Calculated properties

surface reaction HfH(NH)_ads → HfH_ads + NH_ads at the Hf/N-terminated (100) surface of HfN by rev-vdW-DF2 → r(Hf···N) of the scissile bond in the transition structure 3.07 Å, magnitude of the imaginary frequency at the transition state in the rigid-slab approximation 149 1/cm, net Bader charge of the adsorbate at the transition state -1.01 e, ZPE difference between transition state and initial state -0.01 eV